- N2 adsorbed on Rh(111) precovered with 7.9 NH per nm², 1.01 nm² cell: RPBE//rev-vdW-DF2 (remark: the same calculation in rev-vdW-DF2 missed its lab check on clean surfaces) adsorption energy (negative if bound) 0.41 eV, change in adsorption energy from the clean surface (positive if weaker) 0.62 eV
- Si$_{0.5}$Ge$_{0.5}$(100)-(2×1), one H per dimer atom, with 2.4 HF nm⁻² adsorbed, cell area 1.23 nm²: r2SCAN+rVV10 (remark: a rebuilt layer, which a real surface needn't reach; one random arrangement of the alloy) mean Bader charge (added F bonded to 1 Si) -0.87 e, mean F-Si bond length (added F bonded to 1 Si) 1.582 Å
- reaction of HF with Si(OSiH$_{3}$)$_{2}$(OH)–OSiH$_{3}$ (model compound for SiO$_{2}$) that cleaves the Si–O linkage in aqueous solution, extra explicit waters: 3, etchant: 1 M, mechanism: associative: r2SCAN-D4/SMD//B3LYP-D4 (remark: this method missed its lab check) Gibbs energy of the reactant complex relative to the separated reactants (25 °C) 20.6 kJ/mol, Gibbs energy of the first transition state relative to the separated reactants (Si-F forms and 2 H transfers, 25 °C) 52.1 kJ/mol, Gibbs energy of the first intermediate relative to the separated reactants (adduct, 25 °C) 42.0 kJ/mol, Gibbs energy of the second intermediate relative to the separated reactants (adduct, 25 °C) 42.7 kJ/mol, Gibbs energy of the product complex relative to the separated reactants (25 °C) 15.4 kJ/mol
- reaction Ru(C6H6)(tmm)* → Ru(CH2C(CH)CH2)(C6H6)* + H* on Ru(0001), tmm: trimethylenemethane: optB88-vdW//rev-vdW-DF2 (remark: this method puts whole depositions too far uphill) reaction energy (each species adsorbed separately) -2.54 eV